{"compound": "reaction CrO₂Cl(NH₂)(g) + e⁻ → CrO₂Cl⁻(g) + NH₂(g)", "method": "ωB97M-V//ωB97X-D3(BJ)", "remark": "not checked against measurements; unsure, as CCSD(T) disagrees; the double hybrid and the other functionals disagree", "thermodynamic energy threshold E_thr at 0 K [eV]": -0.92}
{"compound": "gas-phase negative ion formation via e⁻ + TiOBr₂ → TiOBr⁻ + Br", "method": "CCSD(T)//ωB97X-D3(BJ)", "remark": "not checked against measurements; some of this molecule's thresholds have a large triples correction", "thermodynamic energy threshold E_thr at 0 K [eV]": 2.47}
{"compound": "gas-phase reaction e + SnH₂(NH₂)₂ → SnH(NH₂)₂ + H⁺ + 2e", "method": "r2SCAN-D4//ωB97X-D3(BJ)", "remark": "not checked against measurements", "thermodynamic energy threshold E_thr at 0 K [eV]": 16.45}
{"compound": "the gas-phase dissociative electron attachment e⁻ + Ir(MeCp)(C2H4)2 → Ir(MeCp)(C2H4)⁻ + C2H4", "method": "B2GP-PLYP-D3(BJ)//ωB97X-D3(BJ)", "remark": "not checked against measurements", "thermodynamic energy threshold E_thr at 0 K [eV]": 1.44}
{"compound": "the gas-phase dissociative ionization e⁻ + AsMe2(NHMe) → AsMe(NHMe)⁺ + CH3 + 2 e⁻", "method": "B2GP-PLYP-D3(BJ)//ωB97X-D3(BJ)", "remark": "not checked against measurements", "thermodynamic energy threshold E_thr at 0 K [eV]": 9.02}
{"compound": "the gas-phase dissociative ionization e⁻ + SiClI → SiCl + I⁺ + 2 e⁻", "method": "r2SCAN-D4//ωB97X-D3(BJ)", "remark": "not checked against measurements", "thermodynamic energy threshold E_thr at 0 K [eV]": 13.35}
{"compound": "gas-phase ion-pair dissociation e⁻ + LuCl₃ → LuCl₂⁺ + Cl⁻ + e⁻", "method": "PBE0-D3(BJ)//ωB97X-D3(BJ)", "remark": "not checked against measurements", "thermodynamic energy threshold E_thr at 0 K [eV]": 8.58}
{"compound": "the gas-phase dissociative electron attachment e⁻ + SOF → SO⁻ + F", "method": "B2GP-PLYP-D3(BJ)//ωB97X-D3(BJ)", "remark": "not checked against measurements", "thermodynamic energy threshold E_thr at 0 K [eV]": 2.52}
{"compound": "dissociative (e,2e) ionization of gas-phase AlCl₂(OH) to OH⁺ and neutral AlCl₂", "method": "ωB97M-V//ωB97X-D3(BJ)", "remark": "not checked against measurements", "thermodynamic energy threshold E_thr at 0 K [eV]": 18.43}
{"compound": "gas-phase dissociative electron attachment e⁻ + SnMe(OH)2 → Sn(OH)2⁻ + CH3", "method": "r2SCAN-D4//ωB97X-D3(BJ)", "remark": "not checked against measurements", "thermodynamic energy threshold E_thr at 0 K [eV]": 0.14}
{"compound": "dissociative (e,2e) ionization of gas-phase RuI₂(CO) to CO⁺ and neutral RuI₂", "method": "PBE0-D3(BJ)//ωB97X-D3(BJ)", "remark": "not checked against measurements", "thermodynamic energy threshold E_thr at 0 K [eV]": 15.71}
{"compound": "the gas-phase ion-pair formation e⁻ + SiMeBr2 → SiMeBr⁺ + Br⁻ + e⁻", "method": "B2GP-PLYP-D3(BJ)//ωB97X-D3(BJ)", "remark": "not checked against measurements", "thermodynamic energy threshold E_thr at 0 K [eV]": 7.82}
{"compound": "gas-phase ion-pair dissociation e⁻ + OsO₂F → OsO₂⁺ + F⁻ + e⁻", "method": "PBE0-D3(BJ)//ωB97X-D3(BJ)", "remark": "not checked against measurements", "thermodynamic energy threshold E_thr at 0 K [eV]": 11.68}
{"compound": "the gas-phase dissociative ionization e⁻ + BMe2(PH3) → BMe(PH3)⁺ (rearranged) + CH3 + 2 e⁻", "method": "r2SCAN-D4//ωB97X-D3(BJ)", "remark": "not checked against measurements; a structure keeps a stray imaginary mode", "thermodynamic energy threshold E_thr at 0 K [eV]": 9.59}
{"compound": "gas-phase dissociative electron attachment e⁻ + MoO(Me-amd) → MoO + Me-amd⁻", "system": "Me-amd: N,N'-dimethylacetamidinato", "method": "PBE0-D3(BJ)//ωB97X-D3(BJ)", "remark": "not checked against measurements", "thermodynamic energy threshold E_thr at 0 K [eV]": 2.91}
{"compound": "the gas-phase dissociative electron attachment e⁻ + ReS2 → ReS⁻ + S", "method": "PBE0-D3(BJ)//ωB97X-D3(BJ)", "remark": "not checked against measurements", "thermodynamic energy threshold E_thr at 0 K [eV]": 3.12}
{"compound": "the gas-phase dissociative ionization e⁻ + CH2CHO → HCO⁺ + CH2 + 2 e⁻", "system": "parent molecule: vinoxy radical", "method": "PBE0-D3(BJ)//ωB97X-D3(BJ)", "remark": "not checked against measurements", "thermodynamic energy threshold E_thr at 0 K [eV]": 12.70}
{"compound": "the gas-phase ion-pair formation e⁻ + WCl5(OH) → WCl5⁺ + OH⁻ + e⁻", "method": "B2GP-PLYP-D3(BJ)//ωB97X-D3(BJ)", "remark": "not checked against measurements", "thermodynamic energy threshold E_thr at 0 K [eV]": 9.69}
{"compound": "gas-phase dissociative ionization e⁻ + GaH3(OMe2) → GaH2(OMe2) + H⁺ + 2 e⁻", "method": "r2SCAN-D4//ωB97X-D3(BJ)", "remark": "not checked against measurements", "thermodynamic energy threshold E_thr at 0 K [eV]": 17.02}
{"compound": "the gas-phase dissociative electron attachment e⁻ + BiBr3 → BiBr2⁻ + Br", "method": "r2SCAN-D4//ωB97X-D3(BJ)", "remark": "not checked against measurements", "thermodynamic energy threshold E_thr at 0 K [eV]": 0.12}
{"compound": "the gas-phase dissociative ionization e⁻ + SiF(OMe) → Si(OMe)⁺ + F + 2 e⁻", "method": "B2GP-PLYP-D3(BJ)//ωB97X-D3(BJ)", "remark": "not checked against measurements", "thermodynamic energy threshold E_thr at 0 K [eV]": 12.61}
{"compound": "the gas-phase dissociative electron attachment e⁻ + BBrI → BI + Br⁻", "method": "ωB97M-V//ωB97X-D3(BJ)", "remark": "not checked against measurements", "thermodynamic energy threshold E_thr at 0 K [eV]": -0.42}
{"compound": "gas-phase ion-pair formation e⁻ + NMe2 → MeN=CH2⁺ + H⁻ + e⁻", "system": "parent molecule: dimethylaminyl radical", "method": "B2GP-PLYP-D3(BJ)//ωB97X-D3(BJ)", "remark": "not checked against measurements", "thermodynamic energy threshold E_thr at 0 K [eV]": 9.88}
{"compound": "reaction POCl₂(g) + e⁻ → POCl(g) + Cl⁻(g)", "method": "r2SCAN-D4//ωB97X-D3(BJ)", "remark": "not checked against measurements", "thermodynamic energy threshold E_thr at 0 K [eV]": -1.60}